Computed values

Calculations on LiTiAlB6 (No. 183) (spin-orbit: if heavy) with r2SCAN yield an ω_log of 59.4 meV, a clean-limit λ_L (r2SCAN, SOC-corrected where applicable) of 60 nm, an intrinsic coherence length ξ_0 (r²SCAN, SOC-corrected where applicable) of 214 nm, a superconducting gap variation across the Fermi surface (r2SCAN, SOC-corrected where applicable) of 301 % and an electron–phonon coupling constant times mean square phonon energy (r2SCAN, including any spin–orbit correction) of 2205 meV².

Calculations on Ni2Be6Si (No. 141) with r2SCAN yield an ω_log of 39.9 meV and a r2SCAN product λ⟨ω²⟩ of EPC constant and mean square phonon frequency of 399 meV².

Calculations on silicon dicarbide (No. 131) with r2SCAN yield an ω_log of 65.3 meV and a r2SCAN product λ⟨ω²⟩ of EPC constant and mean square phonon frequency of 1434 meV².

Calculations on B4CN2 (No. 74) with PBEsol yield an ω_log of 74.0 meV and a λ⟨ω²⟩ of 2202 meV².